Simulation summary

formula  symmetry  functional  E_f [eV atom⁻¹]
C8H24Cl4N2Pd  P4_2/mnm  r2SCAN+rVV10  -0.30
Cs2K2CdAs2  R-3m  r2SCAN+rVV10  -0.54